| compound | system | method | remark | result |
|---|---|---|---|---|
| ZnO (P63mc) with Y on 2.78% of the Zn sites (1.2×10²¹ cm⁻³) | periodic array of neutral dopants, at the undoped r2SCAN lattice, no spin-orbit coupling | r2SCAN | the same calculation in HSE06 missed its lab check | theoretical change in the band gap (undoped host with as many electrons in jellium) -0.025 eV; rise of the absorption edge (undoped host with as many electrons in jellium) 1.335 eV; optical effective mass (undoped host with as many electrons in jellium) 0.469 m_e; unscreened plasma energy (undoped host with as many electrons in jellium) 1.86 eV |
| SnO2:Sb (P42/mnm, 6.25% of the Sn sublattice, [Sb] = 1.7×10²¹ cm⁻³) | neutral dopants in a periodic supercell, undoped r2SCAN lattice parameters, without SOC | LAK on r2SCAN geometries | the same calculation in HSE06 missed its lab check | theoretical change in the band gap (undoped host with as many electrons in jellium) -0.004 eV; rise of the absorption edge (undoped host with as many electrons in jellium) 1.777 eV; optical effective mass (undoped host with as many electrons in jellium) 0.453 m_e; unscreened plasma energy (undoped host with as many electrons in jellium) 2.29 eV |
| P-4m2 Si3Ge doped with 1.5×10²¹ cm⁻³ Al (12.5% of the Ge sites) | periodically doped ordered alloy, neutral impurities, r2SCAN cell parameters from before doping, excluding SOC | TASK on r2SCAN geometries | the same calculation in HSE06 missed its lab check | theoretical change in the band gap (undoped host with as many holes in jellium) 0.034 eV; optical effective mass (undoped host with as many holes in jellium) 0.345 m_e; unscreened plasma energy (undoped host with as many holes in jellium) 2.45 eV |
| 3C-SiC (F-43m) with Te on 0.926% of the C sites (4.5×10²⁰ cm⁻³) | periodic array of neutral dopants, at the undoped r2SCAN lattice, no spin-orbit coupling | TASK on r2SCAN geometries | the same calculation in HSE06 missed its lab check | theoretical change in the band gap (undoped host with as many electrons in jellium) -0.027 eV; optical effective mass (undoped host with as many electrons in jellium) 0.326 m_e; unscreened plasma energy (undoped host with as many electrons in jellium) 1.95 eV |
| Sb-doped 4H-SiC (P6₃mc, 1.3×10²¹ cm⁻³, 2.78% of C sites substituted) | charge-neutral periodic doping, hexagonal site bonded to 4 silicon atoms, cell fixed to the undoped r2SCAN lattice, dopant site symmetry 3m, no spin-orbit interaction | LAK on r2SCAN geometries | the same calculation in HSE06 missed its lab check; another form is close in energy, and other methods may prefer it | theoretical change in the band gap (undoped host with as many electrons in jellium) -0.034 eV; optical effective mass (undoped host with as many electrons in jellium) 0.454 m_e; unscreened plasma energy (undoped host with as many electrons in jellium) 2.02 eV |
| GaN (P63mc) with Be on 6.25% of the Ga sites (2.7×10²¹ cm⁻³) | periodic array of neutral dopants, at the undoped r2SCAN lattice, no spin-orbit coupling | r2SCAN | the same calculation in HSE06 missed its lab check | theoretical change in the band gap (undoped host with as many holes in jellium) 0.066 eV; rise of the absorption edge (undoped host with as many holes in jellium) 0.554 eV; optical effective mass (undoped host with as many holes in jellium) 1.45 m_e; unscreened plasma energy (undoped host with as many holes in jellium) 1.61 eV |
| P-doped 4H-SiC (P6₃mc, 1.0×10²¹ cm⁻³, 2.08% of C sites substituted) | charge-neutral periodic doping, hexagonal site bonded to 4 silicon atoms, cell fixed to the undoped r2SCAN lattice, dopant site symmetry 3m, no spin-orbit interaction | r2SCAN | the same calculation in HSE06 missed its lab check; another form is close in energy, and other methods may prefer it | theoretical change in the band gap (undoped host with as many electrons in jellium) -0.009 eV; optical effective mass (undoped host with as many electrons in jellium) 0.429 m_e; unscreened plasma energy (undoped host with as many electrons in jellium) 1.80 eV |
| Si3Ge (P-4m2) with 4.17% of the Si atoms replaced by P (1.5×10²¹ cm⁻³) | ordered alloy, periodic array of neutral dopants, site beside 4 Si, at the undoped r2SCAN lattice, site symmetry -42m, no spin-orbit coupling | HSE06 on r2SCAN geometries | this method missed its lab check; another form is close in energy, and other methods may prefer it | theoretical change in the band gap (undoped host with as many electrons in jellium) -0.058 eV |
| Tl-doped SiGe (F-43m, 6.25% of Ge sites substituted, 1.5×10²¹ cm⁻³) | ordered alloy, periodic array of neutral dopants, at the undoped r2SCAN lattice, no spin-orbit coupling | HSE06 on r2SCAN geometries | this method missed its lab check | theoretical change in the band gap (undoped host with as many holes in jellium) 0.002 eV; optical effective mass (undoped host with as many holes in jellium) 0.348 m_e; unscreened plasma energy (undoped host with as many holes in jellium) 2.41 eV |
| c-Ge (Fd-3m) at a substitutional Bi doping level of 3.4×10²⁰ cm⁻³ (atomic fraction 0.781%) | periodic charge-neutral doping, pristine r2SCAN lattice constants, SOC not included, using the L-valley conduction band edge | LAK on r2SCAN geometries | the same calculation in HSE06 missed its lab check | theoretical change in the band gap (undoped host with as many electrons in jellium) -0.004 eV |
| c-Si (Fd-3m) at a substitutional In doping level of 2.3×10²⁰ cm⁻³ (atomic fraction 0.463%) | neutral dopants in a periodic supercell, undoped r2SCAN lattice parameters, without SOC | LAK on r2SCAN geometries | the same calculation in HSE06 missed its lab check | theoretical change in the band gap (undoped host with as many holes in jellium) 0.005 eV; optical effective mass (undoped host with as many holes in jellium) 0.349 m_e; unscreened plasma energy (undoped host with as many holes in jellium) 0.952 eV |
| Cd-substituted InAs (F-43m, 3.7% Cd occupancy on the In site, 6.6×10²⁰ cm⁻³) | periodic impurity array (q = 0), undoped r2SCAN+rVV10 latt. params., w/o SOC | LAK on r2SCAN geometries | the same calculation in HSE06 missed its lab check | theoretical change in the band gap (undoped host with as many holes in jellium) 0.005 eV; rise of the absorption edge (undoped host with as many holes in jellium) 0.387 eV; optical effective mass (undoped host with as many holes in jellium) 0.497 m_e; unscreened plasma energy (undoped host with as many holes in jellium) 1.35 eV |